First-principles data

r2SCAN+rVV10 gives cubic InSb(110) grown on zircon-type CaCrO4(100) a work of separation of 0.481 J m-2, a shortest distance across the interface of 2.29 angstrom and an interface dipole potential of -0.481 eV.
r2SCAN+rVV10 with HSE06 band edges predicts that Fm-3m Cu(111) on Fm-3m GeTe(100) (remark: this method failed a lab check: a barrier's change between two metals on one substrate) has a Schottky barrier to the conduction band of 0.315 eV and a Schottky barrier to the valence band of -0.0332 eV.
r2SCAN+rVV10 with HSE06 band edges predicts that the trigonal Ge2Sb2Te5(0001)/SiO2(001) (P41212) interface has a valence band lineup (Ge2Sb2Te5 measured from SiO2) of 3.95 eV and a conduction band lineup (Ge2Sb2Te5 measured from SiO2) of -3.28 eV.
r2SCAN+rVV10 with HSE06 band edges gives Fm-3m BaO(100) on F-43m ZnTe(100) a valence band lineup (BaO measured from ZnTe) of -1.56 eV and a conduction band lineup (BaO measured from ZnTe) of -0.370 eV.
r2SCAN+rVV10 with HSE06 band edges gives the hexagonal Ti5Si3(10-10)/monoclinic Lu2WO6(001) interface (remark: this method failed a lab check: a barrier's change between two metals on one substrate) a Schottky barrier to the conduction band of 0.753 eV and a Schottky barrier to the valence band of 3.99 eV.
a dielectric-dependent hybrid+SOC predicts that the SrSnO3–SrHfO3 heterointerface, (001) orientation, at the in-plane lattice constant of SrHfO3 has a valence band lineup (SrSnO3 measured from SrHfO3) of -0.0992 eV, a theoretical energy gap of SrSnO3 of 4.11 eV and a theoretical energy gap of SrHfO3 of 6.44 eV.
r2SCAN+rVV10 predicts that Mg(0001) on HfN(001) (rock salt structure) has a work of separation of 1.52 J m-2, a work of adhesion W_ad (at most 2γ_metal) of 1.33 J m-2, a Young contact angle θ_Y of 0 degrees and a vertical distance across the interface of 2.74 angstrom.
r2SCAN+rVV10 gives Fm-3m CsH(110) on C2/m Ga2O3(100) a work of separation of 0.755 J m-2, a shortest distance across the interface of 1.64 angstrom and an interface dipole potential of -2.04 eV.
r2SCAN+rVV10 predicts that cubic SrMg(100) grown on orthorhombic IrSi(011) has a work of separation of 2.87 J m-2, a shortest distance across the interface of 2.58 angstrom and a V_CPD of -1.54 eV.
r2SCAN+rVV10 with HSE06 band edges predicts that the rock-salt GdSb(100)/tetragonal HgCdTe2(001) [zincblende (100)] interface (remark: this method failed a lab check: a barrier's change between two metals on one substrate; 4f levels left out) has a Schottky barrier to the conduction band of -0.0616 eV and a Schottky barrier to the valence band of 0.494 eV.
r2SCAN predicts that a (1 3 0)-oriented surface of AlHf3C in Cmcm, No. 63 has a γ_surf of 2.06 J m-2.
r2SCAN+rVV10 predicts that tetragonal CrO2(110) grown on orthorhombic Zn2SnO4(001) [spinel (100)] (remark: this method failed a lab check: work of separation) has a work of separation of 0.877 J m-2.
r2SCAN with HSE06 band edges predicts that Ca in contact with CdS(0001) (remark: this method failed a lab check: a barrier's change between two contacts on one III–V crystal; this method failed a lab check: a barrier's change between two nitrides or other such compounds on Si or Ge) has a Schottky barrier to the conduction band of -0.688 eV and a Schottky barrier to the valence band of 2.85 eV.
r2SCAN+rVV10 gives monoclinic ZnSiO3(100) grown on hexagonal MoS2(0001) a work of separation of 0.509 J m-2, a shortest distance across the interface of 2.43 angstrom and an interface dipole potential of 1.25 eV.
r2SCAN+rVV10 gives cubic TiN(100) grown on rhombohedral Sr3P2O8(01-12) (remark: this method failed a lab check: work of separation) a work of separation of 0.780 J m-2.
r2SCAN+rVV10 predicts that fcc Al(111) grown on cubic BaSe(100) has a shortest distance across the interface of 2.54 angstrom and an interface dipole potential of 1.51 eV.
HSE06+SOC gives the ZnSe–ZnxCd1−xSe (x = 0.5625) heterointerface, (001) orientation, at the in-plane lattice constant of ZnSe a conduction band lineup (Zn0.5625Cd0.4375Se measured from ZnSe) of -0.457 eV, a valence band lineup (ZnSe measured from Zn0.5625Cd0.4375Se) of -0.105 eV, a theoretical energy gap of ZnSe of 2.32 eV and a theoretical energy gap of Zn0.5625Cd0.4375Se of 1.76 eV.
r2SCAN+rVV10 with HSE06 band edges gives the zircon-type HfSiO4(110)/cubic SrS(100) interface a valence band lineup (HfSiO4 measured from SrS) of -3.02 eV and a conduction band lineup (HfSiO4 measured from SrS) of 0.853 eV.
r2SCAN+rVV10 with HSE06 band edges gives P63mc ZnO(10-10) on R-3c Ga2O3(01-12), fit 2 a valence band lineup (ZnO measured from Ga2O3) of 1.26 eV and a conduction band lineup (ZnO measured from Ga2O3) of -0.851 eV.
r2SCAN+rVV10 predicts that Pm-3m TiRu(100) on Pmn21 Cu2CdSiS4(010) (remark: this method failed a lab check: work of separation) has a work of separation of 1.82 J m-2.
r2SCAN+rVV10 with HSE06 band edges gives the tetragonal FePt(001)/orthorhombic antiperovskite Ba3GeO(010) interface (remark: this method failed a lab check: a barrier's change between two metals on one substrate) a Schottky barrier to the conduction band of 0.703 eV and a Schottky barrier to the valence band of -0.122 eV.
r2SCAN gives Heusler FeCo2Ge in Fm-3m, No. 225 a cell volume per atom of 11.6 A^3/atom.
r2SCAN+rVV10 gives tetragonal FePd(101) grown on hexagonal Ti(10-11) a shortest distance across the interface of 2.42 angstrom.
HSE06 with r2SCAN's spin-orbit shift gives a bilayer with SrFI on top of GeS a theoretical energy gap of GeS of 2.38 eV and a theoretical energy gap of SrFI of 5.42 eV.
r2SCAN gives an amorphous SiO2–HfO2 dielectric stack incorporating a layer of Mo–Y–O with cation fractions of 75% Mo and 25% Y (remark: a learned potential made the glass) a threshold voltage shift ΔV_th of -0.345 V, a thickness increment Δt of 4.02 angstrom and an energy per cation with respect to the bulk crystalline oxide of -0.195 eV.
r2SCAN+rVV10 predicts that I4/mmm MoSi2(101) on R-3m CaCN2(01-12) has a shortest distance across the interface of 1.84 angstrom and an interface dipole potential of 2.49 eV.
r2SCAN+rVV10 predicts that fcc Cu(111) grown on TiO2(110) (P42/mnm), lattice match 4 (remark: this method failed a lab check: work of separation) has a work of separation of 0.905 J m-2.
r2SCAN+rVV10 predicts that Cmc21 MoP2(010) on Pa-3 MgSe2(100) (remark: this method failed a lab check: work of separation) has a work of separation of 0.415 J m-2.
r2SCAN+rVV10 gives monoclinic NbAs2(20-1) grown on tetragonal HgCdTe2(001) [zincblende (100)] (remark: this method failed a lab check: work of separation) a work of separation of 0.354 J m-2.
r2SCAN+rVV10 with HSE06 band edges predicts that the tetragonal Ag2BaGeS4(001)/orthorhombic P(010) interface has a valence band lineup (Ag2BaGeS4 measured from P) of -0.562 eV and a conduction band lineup (Ag2BaGeS4 measured from P) of 0.672 eV.
r2SCAN+rVV10 predicts that hexagonal Hf(0001) grown on cubic HfRu(110) has a work of separation of 4.19 J m-2, a shortest distance across the interface of 2.63 angstrom and a V_CPD of 0.134 eV.
r2SCAN+rVV10 with HSE06 band edges gives the cubic CaS(100)/orthorhombic SrHfO3(010) interface a valence band lineup (CaS measured from SrHfO3) of 1.87 eV and a conduction band lineup (CaS measured from SrHfO3) of -0.480 eV.